crystal & symmetry & system & theory & remark & result \\
\hline
rock-salt magnesium monoxide & - & N substituting for O complexed with N substituting for O (N_{O}–N_{O}), energetically preferred configuration in each charge state & DD-r²SCAN & the supercell may bias an open shell's anisotropy; not checked against measurements & lower bound over defect orientations of the formation energy change per unit tensile biaxial strain in the (001) plane, charge +3, Fermi level at VBM -370 meV/%; (dE_f/dε_∥)_max over orientations, (001) biaxial strain, tension positive, q = +3, EF = E_VBM -322 meV/%; dE_f/dε for uniaxial stress ∥ [110] (ε > 0 in tension, q = +3, EF = E_VBM, min. over orientations) -213 meV/%; max ∂E_form/∂ε for [110] uniaxial stress, tension positive, maximum taken over orientations, charge state q = +3, εF = VBM -134 meV/% \\
β-Ga2O3 & C2/m & Li on Ga's site next to Ti on Ga's site, in its lowest form at each charge & DD-r²SCAN & the supercell may bias an open shell's anisotropy; not checked against measurements & strain derivative of the formation energy in charge state 0 under tensile biaxial strain in the (001) plane -66 meV/%; dE_f/dε (uniaxial stress ∥ [100], tensile ε > 0, q = 0) -45 meV/% \\
zinc-blende gallium(III) antimonide & - & Ga antisite on the Sb site (Ga_{Sb}), energetically preferred configuration in each charge state & HSE & the spin is unsure; not checked against measurements & strain derivative of the formation energy in charge state 0 under tensile biaxial strain in the (001) plane 2 meV/%; lowest slope of formation energy vs. tensile strain among defect orientations, uniaxial stress along [110], charge 0 -21 meV/%; dE_f/dε for uniaxial stress ∥ [110] (ε > 0 in tension, q = 0, max. over orientations) 23 meV/% \\
α-quartz silicon(IV) oxide & - & Al substituting for Si complexed with an interstitial Cu atom (Al_{Si}–Cu_{i}), energetically preferred configuration in each charge state & HSE & the supercell may bias an open shell's anisotropy; not checked against measurements & dE_f/dε_∥ ((001) biaxial strain, tension positive, charge state +1, EF = E_VBM) -78 meV/%; dE_f/dε for uniaxial stress ∥ [100] (ε > 0 in tension, q = +1, EF = E_VBM, min. over orientations) -73 meV/%; max ∂E_form/∂ε for [100] uniaxial stress, tension positive, maximum taken over orientations, charge state q = +1, εF = VBM -17 meV/% \\